Within LDA, V_O^0 (site 2 of 3) in molybdenum trioxide-II (P21/m, no. 11) (32 atoms per supercell) is found to have a net spin magnetisation per cell of 0.019 μB and a maximum site-projected spin moment of 0.006 μB. Within r2SCAN, Al_As^0 in ordered AlAs0.5Sb0.5 (R3m, no. 160) (28 atoms per supercell) (remark: doubtful: the moment doesn't fit the electron count, so bands are partly filled on this k-mesh) is found to have a net spin magnetisation per cell of 1.166 μB and a maximum site-projected spin moment of 0.086 μB. N substituting for O (site 5 of 6) in MgSnO2 (Cm) (1 in 16) was studied in r²SCAN+D3(BJ), where its net spin magnetisation per cell equals 1 μB and its maximum site-projected spin moment equals 0.194 μB. Within revTPSS, P_i^0 in ordered Ga0.5Al0.5P0.5As0.5 (R3m, no. 160) (28 atoms per supercell) is found to have a net spin magnetisation per cell of 0.994 μB and a maximum site-projected spin moment of 0.185 μB. N substituting for O in ZnO (Imm2) (under -4.5% of biaxial strain in the (110) plane, 12.5% N) was studied in PBE (remark: doubtful: the moment doesn't fit the electron count, so bands are partly filled on this k-mesh), where its net spin magnetisation per cell equals 0.508 μB and its maximum site-projected spin moment equals 0.093 μB. Within PBE, V_Zr^0 in PbZr3O4F6 (Fm-3m, no. 225) (28 atoms per supercell) is found to have a net spin magnetisation per cell of 2 μB and a maximum site-projected spin moment of 0.830 μB. V_O^0 (site 5 of 8) in Al2TaVO8 (Cm, no. 8) (36 atoms per supercell) was studied in r2SCAN, where its net spin magnetisation per cell equals 2 μB and its maximum site-projected spin moment equals 0.688 μB. Fe substituting for Ni in Ni (Fm-3m) (1 in 27) was studied in PBEsol (remark: doubtful), where its net spin magnetisation per cell equals 19.21 μB. V_In^0 (site 2 of 4) in ordered In0.5Ga0.375Al0.125N (P3m1, no. 156) (48 atoms per supercell) was studied in PBEsol (remark: doubtful: the moment doesn't fit the electron count, so bands are partly filled on this k-mesh), where its net spin magnetisation per cell equals 2.573 μB and its maximum site-projected spin moment equals 0.529 μB. Hg_Al in In2AlN3 (P3m1, no. 156) (1 of 4 replaced) was studied in PBEsol (remark: doubtful: the moment doesn't fit the electron count, so bands are partly filled on this k-mesh), where its net spin magnetisation per cell equals 0.558 μB and its maximum site-projected spin moment equals 0.074 μB. In substituting for Ge in Mg2GeSiO6 (R3) (1 in 4) was studied in PBE, where its net spin magnetisation per cell equals 1 μB and its maximum site-projected spin moment equals 0.094 μB. V_Al^0 in InAlO3 (P63/mmc, no. 194) (30 atoms per supercell) was studied in PBE, where its net spin magnetisation per cell equals 3 μB and its maximum site-projected spin moment equals 0.341 μB. C_N in Al3NO3 (R-3m, no. 166) (1 of 4 replaced) was studied in r2SCAN, where its net spin magnetisation per cell equals 1 μB and its maximum site-projected spin moment equals 0.388 μB. Within PBE, Mn_i^0 in pyrochlore In2Mn2O7 (44 atoms per supercell) is found to have a net spin magnetisation per cell of 27 μB. Nb_Zr in ZrSnS4 (P-3m1, no. 164) (x_Nb = 16.7%) was studied in LDA (remark: doubtful: the moment doesn't fit the electron count, so bands are partly filled on this k-mesh), where its net spin magnetisation per cell equals 0.606 μB and its maximum site-projected spin moment equals 0.218 μB. Br_i^0 in calcium nitride bromide (R-3m, no. 166) (28-atom supercell, +2.25% in-plane biaxial strain, (0001)-oriented in the ordered crystal's frame) was studied in PBE+D4, where its net spin magnetisation per cell equals 1 μB and its maximum site-projected spin moment equals 0.470 μB. Within PBEsol, P_Ga^0 (next to 1 As and 3 P) in In4Ga2P3As3 (Cm, no. 8) (36 atoms per supercell) (remark: doubtful) is found to have a net spin magnetisation per cell of 0.161 μB and a maximum site-projected spin moment of 0.030 μB. O_N (next to 1 C) in Y2CN3Br (Cmmm, no. 65) (x_O = 8.33%) was studied in LDA (remark: doubtful: the moment doesn't fit the electron count, so bands are partly filled on this k-mesh), where its net spin magnetisation per cell equals 0.701 μB and its maximum site-projected spin moment equals 0.063 μB. Within PBEsol, N_O (6-fold site) in Ba3SrNb2O9 (P-3m1, no. 164) (1 of 18 replaced) is found to have a net spin magnetisation per cell of 1 μB. Within vdW-DF-cx, K4Ta2Sb2O11N (Pm) (far pair) is found to have a net spin magnetisation per cell of 2 μB and a maximum site-projected spin moment of 0.510 μB. Within r2SCAN, F_i^0 in HfZrTiGeO8 (I-4, no. 82) (24 atoms per supercell) is found to have a net spin magnetisation per cell of 1 μB and a maximum site-projected spin moment of 0.234 μB. Within PBE, Hf_Y (site 2 of 3) in Y3ScO6 (R3, no. 146) (1 of 9 replaced) (remark: doubtful) is found to have a net spin magnetisation per cell of 0.361 μB and a maximum site-projected spin moment of 0.085 μB. Al_Ge (site 3 of 3) in ordered Ge1.5Si1.5N4 (Pm, no. 6) (x_Al = 16.7%) was studied in AM05 (remark: doubtful: the moment doesn't fit the electron count, so bands are partly filled on this k-mesh), where its net spin magnetisation per cell equals 0.750 μB and its maximum site-projected spin moment equals 0.160 μB. V_Cl^0 in ZrPCl (P3m1, no. 156) (27-atom simulation cell, +2.4% equibiaxial strain parallel to (0001)) was studied in PBE+D3(BJ) (remark: doubtful), where its net spin magnetisation per cell equals 0.923 μB.